DFT results

| Formula | Symmetry | Case | Theory | Remark | Mean Fermi velocity [×10⁵ m/s] |
|---|---|---|---|---|---|
| Li2BaMg2Ge2 | R-3m, #166 | structure optimized with r2SCAN | HSE06 | its Fermi surface is small, so slight doping could change this greatly | 2.53 |
| Sr2Pt2In | C2/c, #15 | structure optimized with r2SCAN, axes chosen so that a > c > b | LAK | - | 4.51 |
| C14 SrMg2 | P6_3/mmc, #194 | structure optimized with r2SCAN | PBEsol | - | 5.07 |
| L10 VRh | - | structure optimized with r2SCAN | r²SCAN+SOC | the lattice has imaginary phonons at 295 K in one or more functionals | 5.32 |
| η2-CuAl | - | structure optimized with r2SCAN, axes chosen so that a > c > b | r2SCAN | - | 11.6 |
| YMoC2 | Pnma, #62 | r2SCAN-relaxed structure, b < a < c | PBEsol | - | 3.99 |
| L12 ScIr3 | Pm-3m, #221 | structure optimized with r2SCAN | HSE06 | - | 6.66 |
| LuCuSb2 | P4/nmm, #129 | structure optimized with r2SCAN | r2SCAN | - | 10.4 |
| Li5In4 | P-3m1, #164 | structure optimized with r2SCAN | LAK | - | 10.7 |
| CaCu4P2 | P42/mnm | r2SCAN structure | r2SCAN | - | 5.96 |
| skutterudite-type NiSb3 | - | structure optimized with r2SCAN | r²SCAN+SOC | - | 4.77 |
| Pd15P2 | R-3 | r2SCAN structure | r2SCAN | - | 4.29 |
| naldrettite (Pd2Sb) | - | r²SCAN geometry, a < c < b setting | LAK | - | 5.59 |
| Pt8In2As | P4/mmm, #123 | structure optimized with r2SCAN | r²SCAN+SOC | - | 4.08 |
| CrB-type SrGe | - | r2SCAN cell and atomic positions, with b > a > c | PBEsol | - | 5.28 |
| Cs4Au7Sn2 | R-3m | r2SCAN structure | r2SCAN | - | 5.56 |